Pd3RhCo6 (Amm2, No. 38) was studied in PET-OMat-S (machine-learned potential), where its bulk modulus equals 175 GPa. Within PBEsol, Ca4TaSbN6 (C2) is found to have a bulk modulus of 114 GPa. Sn2Pb3GeTe6 (P1, No. 1) was studied in SevenNet-l3i5 (machine-learned potential), where its bulk modulus equals 34 GPa. Within PBEsol, Cs2NaInBr4 (P2/m) is found to have a bulk modulus of 16 GPa. Within HISS, YNi2Ga2C (P4/mmm) is found to have a bulk modulus of 155 GPa. Within r2SCAN, ordered Si0.5Ge0.5 (Pnnm, No. 58) is found to have a bulk modulus of 85 GPa. Within LDA, PdGa2 (Fm-3m, No. 225) is found to have a bulk modulus of 119 GPa. Zr3S3SeTe2 (P31m, No. 157) was studied in rVV10, where its bulk modulus equals 33 GPa.